Calculated properties

PtSc7Br12 in R-3
functional: r2SCAN+rVV10
saturation magnetic polarisation Js: 0.022 T